First-principles data

Within MACE-MPA-0 (machine-learned potential), YScGe$_2$ in Amm2, #38 is found to have a shear modulus (Hill average) of 56.46 GPa, a Young's modulus (Hill average) of 137.3 GPa, a Poisson's ratio (Hill average) of 0.216, a longitudinal speed of sound in a polycrystal of 5.350 km/s, a transverse speed of sound in a polycrystal of 3.220 km/s and an elastic Debye temperature of 382.6 K. Zr3W2AlC2 in P3m1 was studied in OFR2, where its density of states within about 0.2 eV of the Fermi level equals 0.736 states/eV per atom. Within DFT-LDA, CdTe (under +2.25% shear between [110] and [001]) is found to have a theoretical band gap of 0.58 eV. Experimentally, unstrained CdTe (zincblende, F-43m) has a band gap of 1.43 eV (298 K). Within DFT (PBEsol), LaInAl in P6$_3$/mmc, #194 is found to have a bulk modulus of 65 GPa. HfPt$_2$S$_4$Se$_2$ in P$\bar{3}$m1, #164 was studied in optB86b-vdW, where its electron effective mass equals 0.60 electron masses. Within DFT-LDA, TiS$_2$ in P4$_2$/mnm, #136 is found to have a theoretical band gap of 0.00 eV. As measured, TiS2 (CdI2 type, P-3m1) has a band gap of 0.3 eV (single crystal). Within DFT-LDA, NaMoCl$_6$ in R$\bar{3}$, #148 (+1% strain applied along the [0001] axis) is found to have a magnetic moment of 0.13 μB per atom. Li$_2$MgCl$_2$Br$_2$ in Cmmm, #65 was studied in DFT (PBEsol), where its volume equals 20.9 Å³ per atom. Within DFT (r2SCAN), Ag2Sc2SeSTe2 in P1, #1 (using the Ag2In2SeSTe2 cell parameters) is found to have a theoretical smallest direct gap of 1.941 eV. Within optPBE-vdW, Pb$_2$AlNbO$_6$ in I4/m, #87 is found to have a theoretical smallest direct gap of 2.846 eV. FeCo2PdN in P4/mmm was studied in TM, where its theoretical band gap equals 0.00 eV. Within r2SCAN+SOC, RuCuZn$_2$ in Fm$\bar{3}$m, #225 is found to have a density of states within about 0.2 eV of the Fermi level of 0.284 states/eV per atom and a mean Fermi velocity of 6.366 10⁵ m/s. Within DFT (PBEsol), MgZnO2 in I41/amd (remark: without LO-TO splitting) is found to have a highest zone-center phonon of 493 cm⁻¹. BaLuO$_2$Cl in P4mm, #99 was studied in hybrid DFT (HSE06), where its theoretical band gap equals 4.72 eV. Within hybrid DFT (HSE06), NbW2Mo9 in Immm (+0.75% biaxial strain in the (010) plane) is found to have a density of states within about 0.4 eV of the Fermi level of 0.431 states/eV per atom, an energy relative to the unstrained cell of 2.660 meV/atom and a mean in-plane stress, positive in tension of 3.472 GPa. LaPdIn3 in I4mm was studied in MACE-MPA-0 (machine-learned potential), where its bulk modulus equals 63 GPa.